When NdIrSi3 (neodymium iridium silicide) (I4mm, tetragonal) is calculated with r2SCAN, the root-mean-square Fermi velocity is 0.64 ×10⁶ m/s, the ħω_ln is 21 meV, the coupling-weighted RMS phonon energy is 27 meV, the λ⟨(ħω)²⟩ is 320 meV², the phonon energy at which the cumulative electron-phonon coupling λ(ω) reaches half its total is 18 meV and the phonon cutoff energy is 55 meV. When SmNiGe3 (samarium nickel germanide) (Cmmm, orthorhombic) is calculated with r2SCAN, the root-mean-square Fermi velocity is 0.68 ×10⁶ m/s, the ħω_ln is 13 meV, the coupling-weighted RMS phonon energy is 15 meV, the λ⟨(ħω)²⟩ is 100 meV², the phonon energy at which the cumulative electron-phonon coupling λ(ω) reaches half its total is 12 meV and the phonon cutoff energy is 37 meV. We ran PBEsol+SOC on Ag3BiSe4 (silver bismuth selenide) (I-42m, tetragonal) and found that its root-mean-square Fermi velocity is 0.34 ×10⁶ m/s, its ħω_ln is 5.4 meV, its coupling-weighted RMS phonon energy is 9.4 meV, its λ⟨(ħω)²⟩ is 53 meV², its phonon energy at which the cumulative electron-phonon coupling λ(ω) reaches half its total is 4.3 meV and its phonon cutoff energy is 22 meV. We ran r2SCAN on BaZnGa6 intermetallic (P4/mmm, tetragonal) and found that its root-mean-square Fermi velocity is 0.96 ×10⁶ m/s, its ħω_ln is 11 meV, its coupling-weighted RMS phonon energy is 14 meV, its λ⟨(ħω)²⟩ is 96 meV², its phonon energy at which the cumulative electron-phonon coupling λ(ω) reaches half its total is 11 meV and its phonon cutoff energy is 27 meV. We ran r2SCAN on Zr2CuSb3 (zirconium copper antimonide) (P-4m2, tetragonal) and found that its root-mean-square Fermi velocity is 0.53 ×10⁶ m/s, its ħω_ln is 13 meV, its coupling-weighted RMS phonon energy is 15 meV, its λ⟨(ħω)²⟩ is 87 meV², its phonon energy at which the cumulative electron-phonon coupling λ(ω) reaches half its total is 12 meV and its phonon cutoff energy is 25 meV. When Zr6ON (R-3, rhombohedral) is calculated with r2SCAN, the root-mean-square Fermi velocity is 0.29 ×10⁶ m/s, the ħω_ln is 21 meV, the coupling-weighted RMS phonon energy is 27 meV, the λ⟨(ħω)²⟩ is 250 meV², the phonon energy at which the cumulative electron-phonon coupling λ(ω) reaches half its total is 20 meV and the phonon cutoff energy is 63 meV. We ran r2SCAN on CaZn5 intermetallic (P6/mmm, hexagonal) and found that its root-mean-square Fermi velocity is 0.92 ×10⁶ m/s, its ħω_ln is 13 meV, its coupling-weighted RMS phonon energy is 15 meV, its λ⟨(ħω)²⟩ is 99 meV², its phonon energy at which the cumulative electron-phonon coupling λ(ω) reaches half its total is 12 meV and its phonon cutoff energy is 32 meV. When CaSn (Cmcm) is calculated with PBEsol+SOC, the root-mean-square Fermi velocity is 0.43 ×10⁶ m/s, the ħω_ln is 11 meV, the coupling-weighted RMS phonon energy is 14 meV, the λ⟨(ħω)²⟩ is 79 meV², the phonon energy at which the cumulative electron-phonon coupling λ(ω) reaches half its total is 9.9 meV and the phonon cutoff energy is 23 meV. We ran PBEsol+SOC on PdAuBi2 intermetallic (P-3m1, trigonal) and found that its root-mean-square Fermi velocity is 0.81 ×10⁶ m/s, its ħω_ln is 7.4 meV, its coupling-weighted RMS phonon energy is 9.0 meV, its λ⟨(ħω)²⟩ is 39 meV², its phonon energy at which the cumulative electron-phonon coupling λ(ω) reaches half its total is 7.7 meV and its phonon cutoff energy is 22 meV. When YbMg2 (P63/mmc) is calculated with r2SCAN, the root-mean-square Fermi velocity is 0.43 ×10⁶ m/s, the D(E_F) including both spins is 0.74 per eV per atom, the EPC constant λ is 0.15, the electron-phonon coupling parameter for transport is 0.15, the phonon energy ħω where cumulative λ_tr(ω) reaches λ_tr/2 is 16 meV and the median phonon energy weighted by contribution to the resistivity at 77 K is 8.5 meV. We ran r2SCAN on DyIr2Si2 (dysprosium iridium silicide) (I4/mmm, tetragonal) and found that its root-mean-square Fermi velocity is 0.57 ×10⁶ m/s, its ħω_ln is 19 meV, its coupling-weighted RMS phonon energy is 29 meV, its λ⟨(ħω)²⟩ is 290 meV², its phonon energy at which the cumulative electron-phonon coupling λ(ω) reaches half its total is 14 meV and its phonon cutoff energy is 62 meV. We ran PBEsol+SOC on Sn4P3 (tetratin triphosphide) (R-3m, rhombohedral) and found that its root-mean-square Fermi velocity is 0.87 ×10⁶ m/s, its ħω_ln is 17 meV, its coupling-weighted RMS phonon energy is 21 meV, its λ⟨(ħω)²⟩ is 190 meV², its phonon energy at which the cumulative electron-phonon coupling λ(ω) reaches half its total is 22 meV and its phonon cutoff energy is 31 meV. When Nb2MoSn (P42/mmc) is calculated with PBEsol+SOC, the root-mean-square Fermi velocity is 0.27 ×10⁶ m/s, the ħω_ln is 19 meV, the coupling-weighted RMS phonon energy is 21 meV, the λ⟨(ħω)²⟩ is 200 meV², the phonon energy at which the cumulative electron-phonon coupling λ(ω) reaches half its total is 21 meV and the phonon cutoff energy is 33 meV. We ran r2SCAN on CaNi2Ge2 (calcium nickel germanide) (I4/mmm, tetragonal) and found that its root-mean-square Fermi velocity is 0.55 ×10⁶ m/s, its ħω_ln is 13 meV, its coupling-weighted RMS phonon energy is 17 meV, its λ⟨(ħω)²⟩ is 130 meV², its phonon energy at which the cumulative electron-phonon coupling λ(ω) reaches half its total is 13 meV and its phonon cutoff energy is 32 meV. When ScRuGe (scandium ruthenium germanide) (P-62m, hexagonal) is calculated with r2SCAN, the root-mean-square Fermi velocity is 0.41 ×10⁶ m/s, the ħω_ln is 15 meV, the coupling-weighted RMS phonon energy is 19 meV, the λ⟨(ħω)²⟩ is 130 meV², the phonon energy at which the cumulative electron-phonon coupling λ(ω) reaches half its total is 14 meV and the phonon cutoff energy is 40 meV. When Au2InGa2 intermetallic (P6_3/mmc, hexagonal) is calculated with r2SCAN, the root-mean-square Fermi velocity is 1.03 ×10⁶ m/s, the ħω_ln is 8.9 meV, the coupling-weighted RMS phonon energy is 12 meV, the λ⟨(ħω)²⟩ is 70 meV², the phonon energy at which the cumulative electron-phonon coupling λ(ω) reaches half its total is 8.0 meV and the phonon cutoff energy is 23 meV. We ran r2SCAN on LaNi2Si2 (lanthanum nickel silicide) (I4/mmm, tetragonal) and found that its root-mean-square Fermi velocity is 0.48 ×10⁶ m/s, its ħω_ln is 16 meV, its coupling-weighted RMS phonon energy is 20 meV, its λ⟨(ħω)²⟩ is 190 meV², its phonon energy at which the cumulative electron-phonon coupling λ(ω) reaches half its total is 14 meV and its phonon cutoff energy is 42 meV. We ran r2SCAN on ScNiSi (scandium nickel silicide) (Pnma, orthorhombic) and found that its root-mean-square Fermi velocity is 0.39 ×10⁶ m/s, its ħω_ln is 20 meV, its coupling-weighted RMS phonon energy is 24 meV, its λ⟨(ħω)²⟩ is 200 meV², its phonon energy at which the cumulative electron-phonon coupling λ(ω) reaches half its total is 20 meV and its phonon cutoff energy is 49 meV. We ran r2SCAN on YCu intermetallic (Pm-3m, cubic) and found that its root-mean-square Fermi velocity is 0.65 ×10⁶ m/s, its ħω_ln is 10 meV, its coupling-weighted RMS phonon energy is 12 meV, its λ⟨(ħω)²⟩ is 67 meV², its phonon energy at which the cumulative electron-phonon coupling λ(ω) reaches half its total is 9.4 meV and its phonon cutoff energy is 21 meV. We ran r2SCAN on ordered Nb2In0.5Al0.5C (P-6m2, hexagonal) and found that its root-mean-square Fermi velocity is 0.49 ×10⁶ m/s, its ħω_ln is 25 meV, its coupling-weighted RMS phonon energy is 36 meV, its λ⟨(ħω)²⟩ is 520 meV², its phonon energy at which the cumulative electron-phonon coupling λ(ω) reaches half its total is 23 meV and its phonon cutoff energy is 78 meV. When ZrPtAl intermetallic (P-62c, hexagonal) is calculated with PBEsol+SOC, the root-mean-square Fermi velocity is 0.22 ×10⁶ m/s, the ħω_ln is 13 meV, the coupling-weighted RMS phonon energy is 17 meV, the λ⟨(ħω)²⟩ is 110 meV², the phonon energy at which the cumulative electron-phonon coupling λ(ω) reaches half its total is 13 meV and the phonon cutoff energy is 41 meV. When Y2AgAu3Al4 intermetallic (P-4m2, tetragonal) is calculated with PBEsol+SOC, the root-mean-square Fermi velocity is 0.61 ×10⁶ m/s, the ħω_ln is 12 meV, the coupling-weighted RMS phonon energy is 18 meV, the λ⟨(ħω)²⟩ is 140 meV², the phonon energy at which the cumulative electron-phonon coupling λ(ω) reaches half its total is 12 meV and the phonon cutoff energy is 44 meV. We ran r2SCAN on ThAu2 intermetallic (P6/mmm, hexagonal) and found that its root-mean-square Fermi velocity is 0.60 ×10⁶ m/s, its ħω_ln is 7.7 meV, its coupling-weighted RMS phonon energy is 9.1 meV, its λ⟨(ħω)²⟩ is 32 meV², its phonon energy at which the cumulative electron-phonon coupling λ(ω) reaches half its total is 8.8 meV and its phonon cutoff energy is 19 meV. When LaNiGa3 intermetallic (I4mm, tetragonal) is calculated with r2SCAN, the root-mean-square Fermi velocity is 0.60 ×10⁶ m/s, the ħω_ln is 13 meV, the coupling-weighted RMS phonon energy is 16 meV, the λ⟨(ħω)²⟩ is 110 meV², the phonon energy at which the cumulative electron-phonon coupling λ(ω) reaches half its total is 13 meV and the phonon cutoff energy is 31 meV. We ran PBEsol+SOC on Pt2Te (P63/mmc) and found that its root-mean-square Fermi velocity is 0.61 ×10⁶ m/s, its ħω_ln is 11 meV, its coupling-weighted RMS phonon energy is 13 meV, its λ⟨(ħω)²⟩ is 78 meV², its phonon energy at which the cumulative electron-phonon coupling λ(ω) reaches half its total is 11 meV and its phonon cutoff energy is 24 meV. We ran r2SCAN on FeB-type CuLa and found that its root-mean-square Fermi velocity is 0.32 ×10⁶ m/s, its ħω_ln is 8.1 meV, its coupling-weighted RMS phonon energy is 9.8 meV, its λ⟨(ħω)²⟩ is 44 meV², its phonon energy at which the cumulative electron-phonon coupling λ(ω) reaches half its total is 8.3 meV and its phonon cutoff energy is 19 meV. We ran r2SCAN on Y2HfN3 (yttrium hafnium nitride) (P-3m1, trigonal) and found that its root-mean-square Fermi velocity is 0.88 ×10⁶ m/s, its ħω_ln is 35 meV, its coupling-weighted RMS phonon energy is 44 meV, its λ⟨(ħω)²⟩ is 740 meV², its phonon energy at which the cumulative electron-phonon coupling λ(ω) reaches half its total is 50 meV and its phonon cutoff energy is 71 meV. When Sm2Pd2In intermetallic (P4/mbm, tetragonal) is calculated with r2SCAN, the root-mean-square Fermi velocity is 0.47 ×10⁶ m/s, the ħω_ln is 9.3 meV, the coupling-weighted RMS phonon energy is 11 meV, the λ⟨(ħω)²⟩ is 55 meV², the phonon energy at which the cumulative electron-phonon coupling λ(ω) reaches half its total is 9.5 meV and the phonon cutoff energy is 19 meV. When CaLa4Te5 (calcium lanthanum telluride) (I4/mmm, tetragonal) is calculated with r2SCAN, the root-mean-square Fermi velocity is 0.57 ×10⁶ m/s, the ħω_ln is 9.0 meV, the coupling-weighted RMS phonon energy is 10 meV, the λ⟨(ħω)²⟩ is 48 meV², the phonon energy at which the cumulative electron-phonon coupling λ(ω) reaches half its total is 8.8 meV and the phonon cutoff energy is 21 meV. When YCuSb2 (yttrium copper antimonide) (P4/nmm, tetragonal) is calculated with r2SCAN, the root-mean-square Fermi velocity is 0.85 ×10⁶ m/s, the ħω_ln is 10 meV, the coupling-weighted RMS phonon energy is 13 meV, the λ⟨(ħω)²⟩ is 75 meV², the phonon energy at which the cumulative electron-phonon coupling λ(ω) reaches half its total is 13 meV and the phonon cutoff energy is 22 meV. When hP12-tungsten diboride (P6_3/mmc, hexagonal) is calculated with PBEsol+SOC, the root-mean-square Fermi velocity is 0.64 ×10⁶ m/s, the D(E_F) including both spins is 0.25 per eV per atom, the EPC constant λ is 0.36, the electron-phonon coupling parameter for transport is 0.40, the phonon energy ħω where cumulative λ_tr(ω) reaches λ_tr/2 is 21 meV and the median phonon energy weighted by contribution to the resistivity at 77 K is 19 meV. When GeP3 (R-3m) is calculated with r2SCAN, the root-mean-square Fermi velocity is 0.81 ×10⁶ m/s, the ħω_ln is 18 meV, the coupling-weighted RMS phonon energy is 25 meV, the λ⟨(ħω)²⟩ is 250 meV², the phonon energy at which the cumulative electron-phonon coupling λ(ω) reaches half its total is 18 meV and the phonon cutoff energy is 54 meV.